Calculated properties

Calculations on orthorhombic CuMgP in Pnma, no. 62 (sheared by +4.5% between the [100] and [001] axes) with DFT (r2SCAN) yield a mean distance to the nearest neighbour of 2.455 Å, a shortest distance from P to its first shell of neighbours of 2.368 Å and a longest distance from P to its first shell of neighbours of 2.782 Å.
Calculations on tetragonal B$_2$TaZr in P4/mmm, no. 123 (lattice parameters set to ZrTaC$_2$ values) with DFT (r2SCAN) yield a mean distance to the nearest neighbour of 2.285 Å and a mean distance from the B site to its 6 nearest neighbours of 2.289 Å.